Crystal, Space group, System, Functional, Remark, Result
"InMe3 adsorbed on Cu(100), with half a layer of Cl in fourfold hollows (c(2×2))", -, "coverage 0.99 per nm², intact", rev-vdW-DF2, not checked against measurements, adsorption energy (negative if bound) -0.45 eV
Ga1 P1, "F-43m, No. 216", "primary P recoil, bonded to 4 Ga, 144-atom cell at 0 K, kicked about 3° off [110], 33° from pointing at a bonded neighbour, on a line that passes 0.2 Å from the P atom 3.9 Å ahead", r2SCAN molecular dynamics, -, highest kinetic energy reached by any atom except the primary knock-on atom after a recoil of 6.91 eV 1.6 eV; highest kinetic energy reached by any atom except the primary knock-on atom after a recoil of 8.29 eV 1.9 eV; highest kinetic energy reached by any atom except the primary knock-on atom after a recoil of 9.95 eV 2.2 eV; highest kinetic energy reached by any atom except the primary knock-on atom after a recoil of 11.9 eV 2.6 eV; highest kinetic energy reached by any atom except the primary knock-on atom after a recoil of 14.3 eV 3.0 eV; highest kinetic energy reached by any atom except the primary knock-on atom after a recoil of 15.7 eV 3.2 eV
sapphire (Al2O3), -, "Si–Hf complex (SiAl–HfAl), charge -2, atom: Hf with 6 O at 1.98 to 2.24 Å, part of the defect", HSE06 ΔSCF on r2SCAN geometries, "such values missed their lab check, which had only other elements; the frozen core may make Hf's shifts 10 to 20% too large; less sure, as charge may have moved towards the hole", ΔEB(Hf 4f) relative to Hf_Al (q = +1) -3.00 eV
amorphous In-Ga oxide (In:Ga = 1:1), -, "O atom (bonded to 3 In and 1 Ga; 3.36 Å from the defect) at an O vacancy with one H 2.1 Å away (charge -1; as H on metal; the missing O was bonded to 1 In and 2 Ga; the metals nearest to the vacant site are Ga at 1.4 Å, In at 1.7 Å, Ga at 2.5 Å, Ga at 3.4 Å and Ga at 3.4 Å)", r²SCAN, "such values missed their lab check; a learned potential made the glass; the structure isn't a minimum in HSE06; metals trap two of the electrons, and in HSE06 such forms are almost never as stable as charge +1", NQCC C_Q for ¹⁷O 1.70 MHz; electric-field-gradient (EFG) asymmetry η 0.78
the reaction MoO2Br2* → MoO2Br* + Br* on Si-terminated tetragonal MoSi2(112) precovered with 7.3 H per nm², -, 1.24 nm² cell, harmonic transition-state theory on rev-vdW-DF2, "this method missed its lab check on clean surfaces' barriers; the saddle has no imaginary mode on a rigid slab; the surface itself rearranges; the layer rearranges into a higher form than its reference, and a lower one may exist; may be too fast, as any rise to the separated fragments isn't counted", "log10 of the reactive sticking coefficient at 300 °C, neglecting site blocking by the layer 0.0"
Ga1 N1, -, "vacancy–Mg complex (VGa–MgGa), net spin 2 μB at charge +2 and 1 μB at charge +1", HISS, the same atoms are lower as another defect; such values missed their lab check, "vertical optical emission energy, conduction band to defect, charge +2 before capture 2.31 eV; vertical photoionization energy for electron emission from charge state +1 3.84 eV; Eem^vert (h⁺ capture, initial q = +1) 0.22 eV; vertical photoionization energy for hole emission from charge state +2 1.75 eV"
amorphous InGaZnO4, -, "O atom (of a hydroxyl; neighbours Ga at 1.91 Å (which has 4 O), Ga at 2.12 Å (5 O); H at 0.967 Å; 0.97 Å from the defect) at interstitial H (charge -1; as a hydroxyl; nearest metals Ga at 2.6 Å, Ga at 2.7 Å, In at 2.9 Å, Ga at 3.0 Å and Ga at 3.4 Å)", r²SCAN, "such values missed their lab check; a learned potential made the glass; metals trap two of the electrons, and in HSE06 such forms are almost never as stable as charge +1; includes a lasting rearrangement of the glass", NQCC C_Q for ¹⁷O -6.88 MHz; electric-field-gradient (EFG) asymmetry η 0.67
(C5H5)Al(N(CH3)2)(a) → Al(N(CH3)2)(a) + C5H5(a) over Al/Ru-terminated RuAl(110), -, -, harmonic transition-state theory on optB88-vdW//rev-vdW-DF2, the same calculation in rev-vdW-DF2 missed its lab check on barriers, "lg(k_rev/s⁻¹) at 300 °C, site-normalised, unit coverages 8.7"
clean (-111)-oriented monoclinic HfO2 surface, -, "Co atom (in C11H10Co2O5; bonded to 5 C and Co) of the adsorbed product of the step CCTBA → CO* + C11H10Co2O5* (CCTBA dissociates at its Co-C bond), coverage 0.76 per nm²", HSE06 ΔSCF on r2SCAN+rVV10 geometries, not checked against measurements; the product may have lower forms; less sure for a transition metal in a compound, core-level Co 2p3/2 binding-energy shift (relative to Co bonded to 5 C and Co in gaseous CCTBA) -0.73 eV
ScAl7N8, Cm, "Gd on Sc's site, an ordered alloy", HSE06, -, emission bandwidth at room temperature for electron capture by a center of charge +1 0.59 eV
oxygen atom occupying an interstitial hole at the (101) twin grain boundary in MnP-type NiSi, -, "most stable interstitial site that displaces no host atom, one solute atom per 1.01 nm²", r²SCAN, not checked against measurements, "segregation energy from its most stable form, which pushes one Ni off its site into an interstice, in bulk NiSi (negative if bound) -1.32 eV"
cubic Sc2O3, -, "H–N complex (H_i–N_O), in its lowest form at each charge", HSE06, the pair may not be bound; the supercell may bias an open shell's anisotropy; not checked against measurements, "formation enthalpy change ΔHf of the defect (q = +3, EF = E_VBM) at -1.5% hydrostatic volumetric strain 167 meV; formation enthalpy change ΔHf of the defect (q = +3, EF = E_VBM) at +1.5% hydrostatic volumetric strain -171 meV; formation energy relative to the unstrained crystal at -2% biaxial strain in the (001) plane, most stable orientation, defect charge +3, Fermi energy at the valence band edge 219 meV; formation energy relative to the unstrained crystal at +2% biaxial strain in the (001) plane, most stable orientation, defect charge +3, Fermi energy at the valence band edge -164 meV; change in defect formation energy at -1% strain under uniaxial stress along [110] for charge state +3, most favorable orientation, Fermi level at the VBM 20 meV; change in defect formation energy at +1% strain under uniaxial stress along [110] for charge state +3, most favorable orientation, Fermi level at the VBM -53 meV"
α-cristobalite SiO2(101) with 4.9 single silanols per nm², -, "band of the symmetric Si-C stretch of CH3 bonded to Si (mixed with the symmetric Si-O stretch of O bonded to two Si; one mode per cell) at the reacting site before the step O-SiMe3* + InMe3 → O-InMe2* + SiMe4 (earlier: SiMe3(NMe2) binds at O-H and loses NMe2 as HNMe2), 1.6 nm² cell", r2SCAN+rVV10, "less sure, as it couples to atoms that were held", relative contribution of the named vibration to the band 72 %
amorphous Ga-Zn-O with Ga:Zn = 1:1, -, "O atom (bonded to 3 Ga; 3.49 Å from the defect) at an O vacancy holding one H (charge -1; as H on metal; the missing O was bonded to 2 Ga and 1 Zn; nearest metals Ga at 1.2 Å, Ga at 1.8 Å, Zn at 2.1 Å, Ga at 3.4 Å and Ga at 3.7 Å)", r²SCAN, such values missed their lab check; a learned potential made the glass; metals trap two of the electrons, NQCC C_Q for ¹⁷O 4.21 MHz; electric-field-gradient (EFG) asymmetry η 0.89
a free-standing (001) film of 6 cation layers cut from polar orthorhombic (Pca21) Hf0.5Zr0.5O2, -, "polar axis c, Hf and Zr in alternate planes, 1×2 cell, with 2 × (OH⁻ added on the positive face and H⁺ added on the negative face), doped with 2 In for Hf and 1 O vacancy per 53 Å² cell, dopants in the outermost cation layer at the polarization's negative face", r2SCAN on r2SCAN+rVV10 geometries, not checked against measurements; includes a lasting rearrangement of the host, "solution energy per In, taking up bixbyite In2O3 and giving off monoclinic HfO2 -0.187 eV per In"
Os1 Si1, "Pm-3m, No. 221", "isolated 1.03 nm thick (100) slab, 7 atomic layers, both faces Si-terminated", RPBE on rescaled r2SCAN geometries, functionals differ widely on its moments, "electronic density of states at the Fermi energy, N(EF) 0.756 states/(eV atom)"
B1 N1, "F-43m, No. 216", "Ni atom occupying a B lattice site (NiB), charge -1, spin 1, about Cs symmetry, nucleus: B with 4 N at 1.49 to 1.59 Å, 2.56 Å from the atom with the most spin", r2SCAN on HSE06 geometries, -, ¹¹B quadrupolar coupling constant CQ -0.64 MHz; site spin magnetisation (Voronoi-cell integration) 0.006 electrons
"Ge(100)-(2×1), with one Br on each dimer atom", -, "etch step (*Ge)2GeBr2 + Br(g) → (*Ge)GeBr3 + *Ge• (Br• breaking the Ge-Ge back bond; once the site has reacted with 1 Br2), 1.28 nm² cell", r2SCAN+rVV10, this method missed its lab check on barriers; includes the strain of a crowded layer; its electronic state is in doubt; one ligand starts as a bridge to another atom; other bonds change too; semilocal DFT tends to lower or remove radicals' barriers; without the halogen atom's spin-orbit coupling, transition-state energy vs. reactants at infinite separation -0.15 eV
hydrolytic cleavage in water of the silicon–fluorine bond on a halogen-etched silicon surface modeled as a Si(SiH3)3–F cluster, -, "6 further explicit waters, in pure water, associative path", LC-ωPBE-D3(BJ)/SMD//B3LYP-D4, "this method missed its lab check; rough, as its top isn't a saddle", per-bond log10 TST rate (rate in s⁻¹) in water alone at T = 25 °C 2.6
bimolecular gas-phase insertion step SiCl2 + CoCl2 → Co(SiCl3)Cl, -, -, PW6B95-D3(BJ)//ωB97X-D3(BJ), the same calculation in ωB97M-V missed its lab check on transition metals' reaction enthalpies; a ground state's spin is unsure, enthalpy change from reactants to products at 298 K -95.7 kJ/mol
intergranular diffusion of S along the Σ5 (310)[001] symmetrical tilt boundary in fcc Rh, -, -, r²SCAN, this method missed its lab check, "activation enthalpy of diffusion in the [001] direction, including any defect formation enthalpy 1.26 eV; activation enthalpy of diffusion in the [1-30] direction, including any defect formation enthalpy 1.24 eV; activation energy in the easiest direction minus the bulk value -0.93 eV; Qgb,min − Q_bulk + E_seg -2.77 eV"
reaction Ir(cod)(Cp)* → Ir(cyclo[CCHCHCHCH])(cod)* + H* on Ir(211) precovered with 7.7 CO per nm², -, "1.82 nm² cell, cod: 1,5-cyclooctadiene", harmonic transition-state theory on RPBE//rev-vdW-DF2, "the saddle has no imaginary mode on a rigid slab; the barrier may be too low, as DFT didn't follow the whole path; may be too fast, as any rise to the separated fragments isn't counted; the reactant is unbound in this method, so this means little", log10 of the forward rate coefficient in s⁻¹ at 200 °C 1.1; log10 of the forward rate coefficient in s⁻¹ at 300 °C 3.1; log10 of the forward rate coefficient in s⁻¹ at 400 °C 4.5
PtAl2, Fm-3m, "Li migration by the vacancy mechanism, on Al's site, paired with a vacancy of Al", r²SCAN, not checked against measurements, impurity–vacancy binding energy (positive if attractive) 0.00 eV
am-Ga2O3, -, "Ga atom (with a share of the trapped electrons; neighbours O at 1.87, 1.96 and 2.02 Å; nearest metal Ga at 2.53 Å; 5.79 Å from the defect) at interstitial H (charge -1; as a hydroxyl; nearest metals Ga at 2.5 Å, Ga at 2.5 Å, Ga at 2.7 Å, Ga at 2.9 Å and Ga at 3.1 Å)", HSE06 ΔSCF on r2SCAN geometries, "not checked against measurements; a learned potential made the glass; metals trap two of the electrons; without the cell's charged background, about 0.2 eV higher per unit of positive charge", "EB(Ga 2p) − ⟨EB(Ga 2p, defect-free film)⟩ -0.66 eV"
"N(CH3)2 adsorbed on the η2-phase CuAl (001) surface, Al/Cu-terminated, in the b < c < a cell setting", -, 1.23 nm² cell, r2SCAN+rVV10//rev-vdW-DF2, "not checked against measurements; the surface itself rearranges; may be far too high, as forms that rebuild the surface were set aside", "E_f/adsorbate (mean) at 6.5 per nm², gas references CH4, NH3 and H2 1.92 eV"
amorphous In-Ga-O with In:Ga = 2:1, -, "O atom (bonded to 4 In at 2.12 to 2.33 Å), defect-free, quenched sample 8", r²SCAN, such values missed their lab check; a learned potential made the glass, NQCC C_Q for ¹⁷O 1.91 MHz; electric-field-gradient (EFG) asymmetry η 0.63
bare W(110) surface, -, "Ru atom (bonded to 6 C, and to 4 W of the surface) of intact adsorbed RuCp2, coverage 0.88 per nm²", PBEsol ΔSCF on r2SCAN+rVV10 geometries, "not checked against measurements; partly dissociated, with a bond stretched by over 18%; less sure for a transition metal in a compound", "core-level Ru 3d5/2 binding-energy shift (relative to Ru bonded to 10 C in gaseous RuCp2, after adding the adsorbate-free surface's work function) -1.01 eV"
pristine Mo(110), -, "band of the antisymmetric deformation of CH3 bonded to three Mo (the higher in wavenumber of 2 such; one mode per cell) at the reacting site before the step Me* → CH2* + H* (earlier: Me is adsorbed alone), 1.1 nm² cell", rev-vdW-DF2, not checked against measurements, surface-normal component of the infrared intensity per cell 0.0 km/mol
polar orthorhombic (Pca21) Hf0.5Zr0.5O2 with Mg on 3.12% of the cation sites and Ta on 6.25% of the cation sites, -, "stress-free, one quasi-random Zr15Hf14Ta2MgO64 cell", r2SCAN+rVV10, -, mean Bader charge on Ta atoms 3.04 e; mean Bader charge on Hf atoms 2.73 e; mean Bader charge on Zr atoms 2.69 e; mean Bader charge on Mg atoms 1.78 e; mean Bader charge on O atoms -1.35 e
the aqueous cleavage of the Sn-O bond of SnF3-OSi(OH)3 (a cluster model of a silicate of Sn) by H3PO4, -, "3 further explicit waters, etchant at 1 mol/L, a path on which the metal first binds the new group", ωB97M-V/SMD//B3LYP-D4, "this method missed its lab check; includes the metal's uptake of water; the metal may hold too few waters; forms with a further bridge, which can be much lower, were left out", "electronic energy ΔE of the prereaction complex referenced to the free reactants -197.8 kJ/mol; TS1 electronic energy relative to the free reactants (Sn-O bond forms) -154.2 kJ/mol; ΔE_elec(separated reactants → IM1, bond unbroken, new metal-bound group other than H2O) -213.9 kJ/mol; electronic energy of the second saddle point (H transfer) relative to the separated-reactant asymptote -192.7 kJ/mol; electronic energy change from separated reactants to the second intermediate, in which the metal has gained a ligand other than water and the bond is still intact -199.6 kJ/mol; electronic energy of the third transition state (Sn–O bond breaking) with respect to the separated reactants -161.2 kJ/mol"
scission of surface-bound Zn(C2H5)2 into surface-bound Zn(C2H5) and C2H5 on Ru(0001) predosed with F to 11.8 atoms/nm², -, 1.02 nm² cell, RPBE//rev-vdW-DF2, "only an estimate, as no saddle converged; a reactant or product has no intact minimum", "apparent activation barrier, referenced to the gas-phase reactant -0.66 eV"
BaF2(111) slab, -, "reaction Ba* + 2 F* + SiCl4(g) → Ba vacancy + BaFCl(g) + SiFCl3(g) at a top Ba atom (originally bonded to 7 F), 1.48 nm² cell", RPBE//r2SCAN+rVV10, r2SCAN+rVV10 missed its lab check on which materials etch, overall reaction energy per removed atom 3.62 eV